First-principles data

[DFT-r2SCAN] indium zinc oxide (amorphous, 1 In per 3 Zn), Zn atom (bonded to 5 O at 2.03 to 2.12 Å), quenched structure 5, no defects (remark: such values missed their lab check; a learned potential made the glass): quadrupole coupling C_Q of ⁶⁷Zn = 19.0 MHz, field-gradient asymmetry η = 0.10
[HSE06 on r²SCAN geometries] amorphous 3:1:1 indium-gallium-zinc oxide, Zn atom (neighbours O at 1.89, 1.94, 1.96 and 2.06 Å; nearest metal In at 2.97 Å; 2.29 Å from the defect) at interstitial H (charge +1; as a hydroxyl; nearest metals Zn at 2.3 Å, Zn at 2.5 Å, In at 2.6 Å, In at 2.8 Å and In at 2.8 Å) (remark: such values missed their lab check; a learned potential made the glass; includes a lasting rearrangement of the glass): quadrupole coupling C_Q of ⁶⁷Zn = 32.6 MHz, field-gradient asymmetry η = 0.64